cubic trihafnium tetranitride (space group I-43d) was studied in r²SCAN (remark: signs depend on the cell's orientation), where its nonlinear optical coefficient d14 equals 5.51 pm/V.